DFT results

r2SCAN+rVV10 predicts that the reaction SiMe2(C2H4CF3)(NMe2) → C7H15F3NSi* + H* (by C-H scission, with the H going to the surface's N; SiMe2(C2H4CF3)(NMe2) = (dimethylamino)dimethyl(3,3,3-trifluoropropyl)silane) on bare TiN(100) (1.16 nm² cell) (remark: not checked against measurements) has a reaction energy (from the separated reactants to the adsorbed products, with the surface annealed) of -0.61 eV.